amorphous SiO2 with 4.1 OH/nm², reaction O-H* + Hf(MeCp)2Me(OMe) → O-Hf(MeCp)2(OMe)* + CH4 (Hf(MeCp)2Me(OMe) = methoxo(methyl)bis(methylcyclopentadienyl)hafnium) at a full inhibitor layer of acetic acid (bound by AcOH + OH* → C2H3O2* + H2O; 3.4 per nm²), less one molecule per cell,, 1.45 nm² surface unit cell
functional: rev-vdW-DF2//r2SCAN+rVV10
remark: not checked against measurements; one patch of a glass that a learned potential made; the slab has a lower form
TS energy relative to separated reactants: 0.07 eV
ΔE‡ (from the adsorbed state): 1.04 eV
inhibitor-induced shift in transition-state energy (inhibited minus uninhibited surface, each at its best site): 0.79 eV
adsorbed-product state energy with respect to the isolated reactants: -2.15 eV
reaction energy from the separated reactants to the separated products: -2.00 eV